DFT-HSE06 gives the (100) face of monoclinic Bi2O2Se (space group No. 15) (film 12.4 angstroms in thickness) an EA of 2.6 eV.
vdW-DF-C09 gives the neutral V_Cu defect (site 3 of 3) in monoclinic Cu3Zn (space group No. 12) (32-atom host supercell) an average DOS within approximately ±0.4 eV of the Fermi level of 0.271 states/eV per atom.